First-principles data

Crystal; Case; Method; Remark; Result
hydrogen substituted on the oxygen site at the 180° domain wall on (010) in ferroelectric Pca2_1 HfO2; unflipped tetragonal distortion, zero polar-layer shift across the wall, q = +1, defect at x = 0.25, y = 0.75, z = 0.25 of the nonpolar parent cell, 3-fold O site, areal density 1/(53 Å²) on the wall; r2SCAN on r2SCAN+rVV10 geometries; "not checked against measurements; uncorrected for its images' field, which can attract the wall"; "trapping energy of the defect at the domain wall, positive if attractive 0.045 eV; abs(ΔE) between the two domains 0.006 eV"
polar orthorhombic Pca2₁ Hf0.5Zr0.5O2 with Al on an Hf site paired with a vacant O site at the 180° domain wall on (010); tetragonal pattern preserved, polar layers aligned, layered cation ordering along c, charge state +1, defect at (0, 0, 0) and (0.25, -0.25, -0.25) in the nonpolar parent cell, 3-fold coordinated O site, one defect per 53 Å² of wall area; PBEsol on r2SCAN+rVV10 geometries; "not checked against measurements; the wall slides freely from some places; the wall is held partway through a step, so it depends on the defects' spacing; uncorrected for its images' field, which can attract the wall"; trapping energy of the defect at the domain wall, positive if attractive 0.239 eV
Al in place of Hf at the 180° domain wall on (100) in polar orthorhombic (Pca21) HfO2; with the tetragonal pattern reversed and the polar layers in register, charge -1, defect at (0, 0, 0) of the non-polar parent's cell, one defect per 51 Å² of wall; HSE06 on r2SCAN+rVV10 geometries; "not checked against measurements; the wall slides freely from some places; the wall is held partway through a step, so it depends on the defects' spacing; uncorrected for its images' field, which can attract the wall"; trapping energy of the defect at the domain wall, positive if attractive 0.279 eV
nitrogen substituted on the oxygen site at the 180° domain wall on (010) in ferroelectric Pca2_1 Hf0.5Zr0.5O2; with the tetragonal pattern reversed and the polar layers in register, which is locally Pbca, cations ordered in planes that alternate along c, at +1% biaxial strain across the polar axis, charge -1, defect at (0.25, 0.75, 0.25) of the non-polar parent's cell, 3-fold O site, one defect per 53 Å² of wall; r2SCAN on r2SCAN+rVV10 geometries; "not checked against measurements; uncorrected for its images' field, which can attract the wall"; "trapping energy of the defect at the domain wall, positive if attractive 0.063 eV; abs(ΔE) between the two domains 0.000 eV"
yttrium substituted on the hafnium site at the 180° domain wall on (100) in ferroelectric Pca2_1 Hf0.5Zr0.5O2; cation-ordered (planes alternating along c), tetragonal pattern and polar-layer alignment preserved, q = -1 defect at (0, 0, 0) referred to the nonpolar parent cell, 51 Å² of boundary per defect; r2SCAN+rVV10; "not checked against measurements; the two domains differ here, though by symmetry they shouldn't; the fixed cell favours places midway through a step; uncorrected for its images' field, which can attract the wall"; trapping energy of the defect at the domain wall, positive if attractive -0.040 eV
Nd in place of Al at the 180° domain wall on (11-20) in wurtzite AlN; the armchair inversion boundary, charge 0, one defect per 107 Å² of wall; HSE06 on r2SCAN+rVV10 geometries; not checked against measurements; "trapping energy of the defect at the domain wall, positive if attractive 0.042 eV; abs(ΔE) between the two domains 0.000 eV"
nitrogen substituted on the oxygen site at the 180° domain wall on (100) in ferroelectric Pca2_1 ZrO2; unflipped tetragonal distortion, zero polar-layer shift across the wall, q = -1, defect at x = 0.25, y = 0.75, z = 0.25 of the nonpolar parent cell, 3-fold O site, areal density 1/(51 Å²) on the wall; HSE06 on r2SCAN+rVV10 geometries; "not checked against measurements; the fixed cell favours places midway through a step; uncorrected for its images' field, which can attract the wall"; trapping energy of the defect at the domain wall, positive if attractive 0.102 eV
W in place of Hf at the 180° domain wall on (100) in polar orthorhombic (Pca21) Hf0.5Zr0.5O2; with the tetragonal pattern reversed and the polar layers in register, cations ordered in planes that alternate along c, charge +2, defect at (0, 0, 0) of the non-polar parent's cell, one defect per 51 Å² of wall; HSE06 on r2SCAN+rVV10 geometries; "not checked against measurements; uncorrected for its images' field, which can attract the wall"; "trapping energy of the defect at the domain wall, positive if attractive 0.170 eV; abs(ΔE) between the two domains 0.010 eV"
protonic defect bonded to O at the (100) 180° domain wall of ferroelectric orthorhombic ZrO2 (space group Pca2₁); unflipped tetragonal distortion, zero polar-layer shift across the wall, q = +1, defect at x = 0.25, y = 0.75, z = 0.25 of the nonpolar parent cell, 3-fold O site, areal density 1/(51 Å²) on the wall; LDA on r2SCAN+rVV10 geometries; "not checked against measurements; the fixed cell favours places midway through a step; uncorrected for its images' field, which can attract the wall"; trapping energy of the defect at the domain wall, positive if attractive 0.004 eV
Ta in place of Hf paired with N in place of O at the 180° domain wall on (010) in polar orthorhombic (Pca21) Hf0.5Zr0.5O2; with the tetragonal pattern reversed and the polar layers in register, which is locally Pbca, cations ordered in planes that alternate along c, charge 0, defect at (0, 0, 0) and (0.25, -0.25, 0.25) of the non-polar parent's cell, 3-fold O site, one defect per 53 Å² of wall; r2SCAN on r2SCAN+rVV10 geometries; not checked against measurements; "trapping energy of the defect at the domain wall, positive if attractive 0.087 eV; abs(ΔE) between the two domains 0.001 eV"
substitutional Fe atom occupying the Li site at the (11-20) wall between 180° domains in R3c LiNbO3; wall of Y type, charge +2, defect at (0.25, 0.25, 0.25) in the non-polar parent phase's rhombohedral cell, coverage of one defect per 82 Å² of wall; LDA on r2SCAN+rVV10 geometries; "not checked against measurements; uncorrected for its images' field, which can attract the wall"; "trapping energy of the defect at the domain wall, positive if attractive 0.028 eV; abs(ΔE) between the two domains 0.002 eV"
Hf in place of Zr at the 180° domain wall on (010) in polar orthorhombic (Pca21) Hf0.5Zr0.5O2; with the tetragonal pattern reversed and the polar layers in register, which is locally Pbca, cations ordered in planes that alternate along c, charge 0, defect at (0.5, 0, 0.5) of the non-polar parent's cell, one defect per 53 Å² of wall; r2SCAN on r2SCAN+rVV10 geometries; not checked against measurements; "trapping energy of the defect at the domain wall, positive if attractive 0.004 eV; abs(ΔE) between the two domains 0.000 eV"
Zr in place of Ti at the head-to-tail 90° domain wall on (101) in tetragonal PbTiO3; charge 0, defect at (0.5, 0.5, 0.5) of the non-polar parent's cell, one defect per 89 Å² of wall; r2SCAN on r2SCAN+rVV10 geometries; not checked against measurements; "trapping energy of the defect at the domain wall, positive if attractive 0.124 eV; abs(ΔE) between the two domains 0.001 eV"
N substituting for O at a (011)-oriented head-to-tail 90° domain wall in ferroelectric orthorhombic HfO2 (Pca21); a twin that exchanges b and c, by the operation (a,c,b), charge -1, defect at (0.25, 0.75, 0.25) of the non-polar parent's cell, O site 3-fold in one domain and 4-fold in the other, one defect per 74 Å² of wall; PBEsol on r2SCAN+rVV10 geometries; "not checked against measurements; the periodic cell distorts the wall's potential step; the wall slides freely from some places; a deeper place may be missing; uncorrected for its images' field, which can attract the wall"; trapping energy of the defect at the domain wall, positive if attractive 0.055 eV
Ge in place of Zr at the 180° domain wall on (010) in polar orthorhombic (Pca21) ZrO2; with the tetragonal pattern reversed and the polar layers in register, which is locally Pbca, charge 0, defect at (0, 0, 0) of the non-polar parent's cell, one defect per 54 Å² of wall; HSE06 on r2SCAN+rVV10 geometries; not checked against measurements; "trapping energy of the defect at the domain wall, positive if attractive -0.003 eV; abs(ΔE) between the two domains 0.000 eV"
Y in place of Zr at the 180° domain wall on (100) in polar orthorhombic (Pca21) ZrO2; with the tetragonal pattern reversed and the polar layers in register, charge -1, defect at (0, 0, 0) of the non-polar parent's cell, one defect per 51 Å² of wall; r2SCAN+rVV10; "not checked against measurements; uncorrected for its images' field, which can attract the wall"; "trapping energy of the defect at the domain wall, positive if attractive 0.096 eV; abs(ΔE) between the two domains 0.001 eV"
B in place of Ga at the 180° domain wall on (21-30) in wurtzite GaN; an IDB* with a kink every 2½ cells, whose step moves those kinks, charge 0, one defect per 87 Å² of wall; HSE06 on r2SCAN+rVV10 geometries; not checked against measurements; "trapping energy of the defect at the domain wall, positive if attractive 0.282 eV; abs(ΔE) between the two domains 0.000 eV"
Ge dopant on the Al sublattice at the (21-30)-plane 180° domain wall in wurtzite AlN; IDB* wall with one kink per 2.5 unit cells, moving by kink propagation, q = +1, wall area per defect 82 Å²; r2SCAN on r2SCAN+rVV10 geometries; "not checked against measurements; uncorrected for its images' field, which can attract the wall"; "trapping energy of the defect at the domain wall, positive if attractive 0.005 eV; abs(ΔE) between the two domains 0.000 eV"
aluminum substituted on the zirconium site at the 180° domain wall on (100) in ferroelectric Pca2_1 ZrO2; with the tetragonal pattern reversed and the polar layers in register, charge -1, defect at (0, 0, 0) of the non-polar parent's cell, one defect per 51 Å² of wall; r2SCAN+rVV10; "not checked against measurements; the wall slides freely from some places; the wall is held partway through a step, so it depends on the defects' spacing; uncorrected for its images' field, which can attract the wall"; trapping energy of the defect at the domain wall, positive if attractive 0.249 eV
lanthanum substituted on the hafnium site at the 180° domain wall on (100) in ferroelectric Pca2_1 HfO2; with the tetragonal pattern reversed and the polar layers in register, charge -1, defect at (0, 0, 0) of the non-polar parent's cell, one defect per 51 Å² of wall; HSE06 on r2SCAN+rVV10 geometries; "not checked against measurements; uncorrected for its images' field, which can attract the wall"; "trapping energy of the defect at the domain wall, positive if attractive 0.427 eV; abs(ΔE) between the two domains 0.003 eV"
Hf in place of Ga at the 180° domain wall on (21-30) in wurtzite GaN; an IDB* with a kink every 2½ cells, whose step moves those kinks, charge +1, one defect per 87 Å² of wall; r2SCAN on r2SCAN+rVV10 geometries; "not checked against measurements; uncorrected for its images' field, which can attract the wall"; "trapping energy of the defect at the domain wall, positive if attractive 0.112 eV; abs(ΔE) between the two domains 0.000 eV"
Sn_Ti at the 180° (100) domain wall in tetragonal BaTiO3; a and b fixed to the SrTiO3 lattice, q = 0, defect site (0.5, 0.5, 0.5) in the paraelectric reference cell, 65 Å² of wall per defect; LDA on r2SCAN+rVV10 geometries; "not checked against measurements; the defect partly reverses its neighbours"; "trapping energy of the defect at the domain wall, positive if attractive 0.036 eV; abs(ΔE) between the two domains 0.001 eV"
Mg in place of Ti at the 180° domain wall on (100) in tetragonal PbTiO3; with a and b clamped to SrTiO3, charge -2, defect at (0.5, 0.5, 0.5) of the non-polar parent's cell, one defect per 65 Å² of wall; r2SCAN+rVV10; "not checked against measurements; uncorrected for its images' field, which can attract the wall"; "trapping energy of the defect at the domain wall, positive if attractive 0.186 eV; abs(ΔE) between the two domains 0.001 eV"
Be dopant on the Al sublattice at the (10-10)-plane 180° domain wall in wurtzite AlN; IDB* (zigzag) domain wall, total defect charge q = -1, one per 185 Å² of wall area; r2SCAN on r2SCAN+rVV10 geometries; "not checked against measurements; uncorrected for its images' field, which can attract the wall"; "trapping energy of the defect at the domain wall, positive if attractive 0.161 eV; abs(ΔE) between the two domains 0.000 eV"